the reaction CC(CF3)O* → CF3CO* + C* on Ir(111)
functional: RPBE//rev-vdW-DF2
remark: not checked against measurements
reaction energy (each species adsorbed separately): -0.18 eV

SiICH3* → SiCH3* + I* on the Si-terminated Mo3Si(110) surface
functional: rev-vdW-DF2
remark: not checked against measurements
reaction energy (each species adsorbed separately): -0.16 eV

elementary step SiF2CH3* → CH3* + SiF2* on CoSi(100) with mixed Co/Si termination
functional: RPBE//rev-vdW-DF2
remark: not checked against measurements
reaction energy (each species adsorbed separately): 0.42 eV

α-cristobalite SiO2(101) at a single-silanol coverage of 4.9 groups/nm², etch step (*O)3ZrF + HF(g) → (*O)2ZrF2···*OH (HF adding across the Zr-O back bond; Zr in place of the reacting Si atom), 1.63 nm² cell
functional: HSE06-D3(BJ)//r2SCAN+rVV10 with a ωB97M-V cluster correction
remark: not checked against measurements
reaction energy (from the separated reactants to the product): -0.86 eV

bare Mo(110), reaction MoO2Cl2 → MoO2Cl* + Cl* at a full inhibitor layer of 1,3-dimethylimidazol-2-ylidene (bound by IMe → C5H7N2* + ½ H2; 2.6 per nm²), less one molecule per cell,, 1.54 nm² cell
functional: rev-vdW-DF2//r2SCAN+rVV10
remark: not checked against measurements; its electronic state is in doubt
reaction energy (from the separated reactants to the adsorbed products): -4.14 eV

the reaction N2* → 2 N* on Ni/Si-terminated NiSi(111)
functional: rev-vdW-DF2
remark: not checked against measurements
reaction energy (each species adsorbed separately): -1.13 eV

amorphous Si3N4 surface with 4.3 F/nm² and 4.3 NH/nm², etch step (*N)SiF3 + H(g) → *NH + SiF3(g) (H• breaking the last Si-N back bond, from the N side; once the site has reacted with 2 HF), at a site with one Si that starts bonded to F at 1.57, F at 1.58, F at 1.58 and N at 1.67 Å, whose 1.67 Å bond breaks, 1.16 nm² cell
functional: HSE06-D3(BJ)//r2SCAN+rVV10
remark: not checked against measurements; its edge-sharing tetrahedra may be unusually reactive; one patch of a glass that a learned potential made; one site of one small amorphous model; the surface is metastable, as it has a lower form
reaction energy (from the separated reactants to the separated products): 0.64 eV
reaction energy (from the separated reactants to the adsorbed products, before desorption): -0.15 eV
desorption energy of the gaseous product: 0.80 eV

WCl5* + BH2* → WCl4* + BH2Cl* on W(110)
functional: RPBE//rev-vdW-DF2
remark: this method puts whole depositions too far uphill
reaction energy (each species adsorbed separately): -0.01 eV

reaction CCCC* → 2 C2* on Al-terminated γ-TiAl(110)
functional: rev-vdW-DF2
remark: not checked against measurements
reaction energy (each species adsorbed separately): 0.16 eV

the reaction Al(C2H5)2(CH3)* → Al(C2H5)(CH3)* + C2H5* on Al-terminated Al3Ta(110)
functional: rev-vdW-DF2
remark: this method puts whole depositions too far uphill
reaction energy (each species adsorbed separately): 0.14 eV

bare c(4×4)β-reconstructed GaAs(001) surface, reaction CBr4(g) → CBr3* + Br* (dissociative adsorption) at the two atoms of one dimer (bare As and bare As), the dimer is the middle one of its block, 1.28 nm² cell
functional: r2SCAN+rVV10
remark: not checked against measurements
reaction energy (from the separated reactants to the product): -0.43 eV

the reaction Mo(OH)* + H* → Mo* + H2O* on Si-terminated tetragonal MoSi2(112)
functional: RPBE//rev-vdW-DF2
remark: this method puts whole depositions too far uphill
reaction energy (each species adsorbed separately): 1.61 eV

amorphous carbon-doped silicon oxide (SiCOH) with a methyl/Si molar ratio of one third (represented by Si30C10O55H30), reaction Si-O + HF → Si-F + H-O of one molecule with one Si-O bond, at one 1.63 Å bond picked for a low product, with the attacked Si bonded to 3 O and 1 C, and the leaving O to 2 Si at an angle of 151° to the bond
functional: PBE0-D3(BJ) on r2SCAN+rVV10 geometries
remark: the same calculation in r2SCAN+rVV10 missed its lab check on reaction energies; the glass is a bond-switching model
reaction energy (from the free gas and the empty glass, negative if favourable): -0.91 eV

the reaction Al(Me-amd)(C2H5)* → Al(C2H5)* + Me-amd* on Al-terminated θ-CuAl2(001), Me-amd: N,N'-dimethylacetamidinate
functional: r2SCAN+rVV10//rev-vdW-DF2
remark: this method puts whole depositions too far uphill
reaction energy (each species adsorbed separately): 0.18 eV

*SiF(CH3)3 → *Si(CH3)3 + *F over Ru(0001)
functional: r2SCAN+rVV10//rev-vdW-DF2
remark: not checked against measurements
reaction energy (each species adsorbed separately): 0.09 eV

7 at.% F-doped silica glass (SiOF) modeled as Si36F8O68, reaction Si-O + HCl → Si-Cl + H-O of one molecule with one Si-O bond, at one 1.59 Å bond picked as typical, with the attacked Si bonded to 1 F and 3 O, and the leaving O to 2 Si at an angle of 153° to the bond
functional: PBE0-D3(BJ) on r2SCAN+rVV10 geometries
remark: the same calculation in r2SCAN+rVV10 missed its lab check on reaction energies; the glass is a bond-switching model; the attacked bond doesn't fully break
reaction energy (from the free gas and the empty glass, negative if favourable): 1.17 eV

the reaction CH3CH(CH2)NCHCNC(CH2)CH2* → CH3CH(CH)NCHCNC(CH2)CH2* + H* on Ni(111)
functional: RPBE//rev-vdW-DF2
remark: not checked against measurements
reaction energy (each species adsorbed separately): -0.08 eV

glassy LaAlO3, reaction La-O + H2O → La-OH + H-O of one molecule with one La-O bond, mean over 3 typical bonds
functional: rev-vdW-DF2 on r2SCAN+rVV10 geometries
remark: the same calculation in r2SCAN+rVV10 missed its lab check on reaction energies; a learned potential made the glass; the search is unsure in glasses with a metal; many such bonds gave no path; at some sites the attacked bond doesn't fully break; at some sites it includes a lasting rearrangement of the glass
reaction energy (from the free gas and the empty glass, negative if favourable): -0.21 eV

otherwise clean Si(001)-2×1 in which one P atom sits in the nearest like top site that has no bond to the site, reaction PH2* → PH* + H* (decomposition of an adsorbed fragment; the group's H moves to a surface Si atom that is two bonds from its site, and its P atom bonds to a surface Si atom that is bonded to its site) at the two atoms of one dimer (Si-PH2 and Si-H), 2.36 nm² cell
functional: rev-vdW-DF2//r2SCAN+rVV10
remark: not checked against measurements; a bare dimer is flat rather than buckled in some state; its electronic state is in doubt
reaction energy: 0.04 eV

monoclinic ZrO2(-111), hydroxylated (4.5 bridging OH per nm²), reaction AcOH → OAc* + H* (by O-H scission; AcOH = acetic acid), 1.33 nm² cell
functional: r2SCAN+rVV10
remark: not checked against measurements
reaction energy (from the separated reactants to the adsorbed products): -1.54 eV

bare Si(100)-p(2×2) buckled-dimer surface, etch step (*Si)2(*SiI)SiI → the surface without it + SiI2(g) (SiI2 leaving, with its neighbour's I; once the site has reacted with 1 I2), 1.18 nm² cell
functional: RPBE//r2SCAN+rVV10
remark: r2SCAN+rVV10 missed its lab check on desorption; for the first to leave a perfect terrace
reaction energy (to the separated products): 4.31 eV
desorption energy of the gaseous product: 1.94 eV

CNH2* → CNH* + H* on the Si-terminated CoSi2(111) surface
functional: r2SCAN+rVV10//rev-vdW-DF2
remark: not checked against measurements
reaction energy (each species adsorbed separately): 0.08 eV

reaction cyclo[CH(SiH)CHCHCHCH]* → (Cp)* + SiH* on Sc/Si-terminated ScSi(010) (axes c < a < b)
functional: RPBE//rev-vdW-DF2
remark: not checked against measurements; the program warned about an electronic state
reaction energy (each species adsorbed separately): -1.51 eV

BBB_ad → B2_ad + B_ad on PtSi (011) (Si-terminated, axes b < a < c)
functional: RPBE//rev-vdW-DF2
remark: not checked against measurements
reaction energy (each species adsorbed separately): 0.83 eV

bare Cu(111), reaction C4H10O3P* + H2 → BuPO3H2 + H* at a full inhibitor layer of butylphosphonic acid (bound by BuPO3H2 → PC4H10O3* + ½ H2; 5.4 per nm²), 1.48 nm² cell
functional: rev-vdW-DF2//r2SCAN+rVV10
remark: r2SCAN+rVV10 missed its lab check on layers' densities and losses
reaction energy (from the separated reactants to the adsorbed products): -0.23 eV
reaction energy (from the separated reactants to the separated products): 1.25 eV
desorption energy of the gaseous product: 1.48 eV

reaction Al(N(CH3)2)2* → Al(N(CH3)2)* + N(CH3)2* on Al-terminated RuAl(100)
functional: r2SCAN+rVV10//rev-vdW-DF2
remark: this method puts whole depositions too far uphill
reaction energy (each species adsorbed separately): 0.81 eV

Al(111) with 3.6×10¹⁴ H/cm² on its terrace, etch step *AlH2 + *H → AlH3(g) (the Al is an adatom, and takes H from the terrace), 1.10 nm² cell
functional: rev-vdW-DF2//r2SCAN+rVV10
remark: not checked against measurements
reaction energy (to the separated products): 0.64 eV
reaction energy (to the adsorbed products, before desorption): -0.44 eV
desorption energy of the gaseous product: 1.08 eV
reaction energy (to the adsorbed product in its lowest form found): -0.53 eV
desorption energy of the gaseous product (from its lowest adsorbed form found): 1.17 eV

scission of a ring bond in cyclo[CCH(O)CHCHCH]*, yielding CCHCHCHCHO*, on Rh(211)
functional: optB88-vdW//rev-vdW-DF2
remark: not checked against measurements
reaction energy (each species adsorbed separately): -0.91 eV

CH3CC* → CH2CC* + H* on the Si-terminated NiSi2(111) surface
functional: r2SCAN+rVV10//rev-vdW-DF2
remark: not checked against measurements
reaction energy (each species adsorbed separately): 0.09 eV

amorphous SiC:H with a hydrogen content of 42 at.% (simulation cell Si40C44H60), reaction Si-C + H2O → Si-OH + H-C of one molecule with one Si-C bond, at one 1.92 Å bond picked for a low transition state, with the attacked Si bonded to 1 H and 3 C, and the leaving C to 4 Si at angles of 82°, 110° and 130° to the bond
functional: r2SCAN+rVV10
remark: this method missed its lab check on reaction energies; the glass is a bond-switching model
reaction energy (from the free gas and the empty glass, negative if favourable): -1.12 eV

the reaction Al(CH3CH(CH2)CH3)3* + IrCl(CO)3* → Al(CH3CH(CH2)CH3)3Cl* + Ir(CO)3* on Al/Ir-terminated IrAl(110)
functional: RPBE//rev-vdW-DF2
remark: this method puts whole depositions too far uphill; a bond is so stretched that an adsorbate may be little more than its pieces
reaction energy (each species adsorbed separately): -0.84 eV

cleavage of bromine from surface-bound SiBr4, with SiBr3 and Br both staying adsorbed, on tetragonal WSi2(112) terminated by silicon
functional: rev-vdW-DF2
remark: not checked against measurements
reaction energy (each species adsorbed separately): -1.69 eV